Computed values

Formula, System, Theory, Remark, Result
amorphous InGaZnO4 surface with OH at an areal density of 6.9 nm⁻², "surface Zn atom (bonded to 4 O, and to O of the adsorbate; 2.4 Å below the adsorbate-free surface's top heavy atom) beside the adsorbed product of the step O-AlCl2* + H2O → O-AlCl(OH)* + HCl (earlier: AlCl3 monomer binds at O-H and loses Cl as HCl), coverage = 0.86/nm2", r2SCAN+rVV10, "one small patch, and a learned potential made the glass; the surface is metastable, as it has a lower form; the product may have lower forms", shortest Zn–O bond length 1.95 Å; distance from Zn to its farthest bonded O neighbor 2.11 Å; Zn–O bond length to the adsorbate 2.16 Å
"ZnO(0001) (wurtzite, hydroxylated, 5.6 bridging OH/nm²)", "surface Zn atom (bonded to 4 O; 1.2 Å below the adsorbate-free surface's top heavy atom; one of 2 alike) beside the adsorbed product of the step O-H* + ZnEt2 → O-ZnEt* + C2H6, coverage = 0.92/nm2", r2SCAN+rVV10, the slab has an unscreened polarization field; the product may have lower forms, shortest Zn–O bond length 1.98 Å; distance from Zn to its farthest bonded O neighbor 2.04 Å